Calculated properties

| Compound | Symmetry | observed | Method | Result |
|---|---|---|---|---|
| V₂CuSn | C2/m | - | DFT (r2SCAN) | density 7.81 g/cm³; decomposition energy (negative if stable) 75 meV atom⁻¹; cohesive energy of the solid 4.18 eV atom⁻¹; DOS at the Fermi level 0.57 per eV per atom |
| YSi2N3 | P6322 | - | DFT (r2SCAN) | density 4.08 g/cm³; decomposition energy (negative if stable) 103 meV atom⁻¹; cohesive energy of the solid 5.99 eV atom⁻¹ |
| Ca₄HfAs₄ | P-3 | - | DFT (r2SCAN) | density 4.28 g/cm³; decomposition energy (negative if stable) 92 meV atom⁻¹; cohesive energy of the solid 4.18 eV atom⁻¹ |
| Nb₁₅Fe₁₆Sb₁₆ | I-43m | - | DFT-PBEsol | density 8.63 g/cm³; decomposition energy (negative if stable) 52 meV atom⁻¹; DOS at the Fermi level 0.25 per eV per atom |
| Li₂AuSb | F-43m | - | r2SCAN+rVV10 | density 7.94 g/cm³; decomposition energy (negative if stable) -1 meV atom⁻¹; cohesive energy of the solid 3.01 eV atom⁻¹; DOS at the Fermi level 0.05 per eV per atom |
| Zr₁₁P₄S₂₄ | C2/m | - | r2SCAN+rVV10 | density 3.61 g/cm³; decomposition energy (negative if stable) 36 meV atom⁻¹; cohesive energy of the solid 5.45 eV atom⁻¹ |
| YIrB | P21/c | - | DFT (r2SCAN) | density 9.32 g/cm³; decomposition energy (negative if stable) 11 meV atom⁻¹; cohesive energy of the solid 6.63 eV atom⁻¹; DOS at the Fermi level 0.34 per eV per atom |
| AuAl | P2₁2₁2₁ | AuAl (monoclinic B31, P21/m): density = 10.7 g/cm³ | DFT (r2SCAN) | density 10.78 g/cm³; decomposition energy (negative if stable) 32 meV atom⁻¹; cohesive energy of the solid 3.88 eV atom⁻¹; DOS at the Fermi level 0.22 per eV per atom |